Simulation summary

formula; system; theory; remark; result
an isolated pair of neutral Rh and Hf atoms; lowest electronic state found, relative to the separate atoms; scalar-relativistic Hartree-Fock; "not checked against measurements; lacks spin-orbit coupling, which matters here"; "E_int at R = 1.8 Å 2.751 eV; E_int at R = 2 Å 0.934 eV"
the aqueous oxidation of the Si-Sn bond of SiH3-SnH3 (a cluster model of SiGeSn) by HO2⁻; 3 further explicit waters, etchant at 1 mol/L, multistep oxidation; ωB97M-V/C-PCM//B3LYP-D4; this method missed its lab check; "Gibbs energy of activation at 25 °C taken as the largest increase from the reactants or any preceding minimum 30.3 kJ mol⁻¹; log10 of the reaction rate per bond in 1/s from the Eyring equation at 25 °C with 1 M etchant 7.5"
amorphous In-Ga mixed oxide with a molar In-to-Ga ratio of 1:5; "14 O atoms (those within 4 Å of the defect) at an O vacancy holding one H (charge -1; as H on metal; the missing O was bonded to 3 Ga; nearest metals Ga at 1.9 Å, Ga at 2.0 Å, Ga at 2.6 Å, Ga at 3.2 Å and Ga at 3.4 Å)"; r2SCAN meta-GGA; "not checked against measurements; a learned potential made the glass; metals trap two of the electrons, and in HSE06 such forms are almost never as stable as charge +1; without the cell's charged background, about 0.2 eV higher per unit of positive charge"; mean initial-state ΔEB(O 1s) relative to the same atoms with no defect -0.21 eV
the gas-phase dissociation CH2FBr → CH2F + Br; -; B2GP-PLYP-D3(BJ)//ωB97X-D3(BJ); not checked against measurements; bond strength (BDE, 0 K) 2.83 eV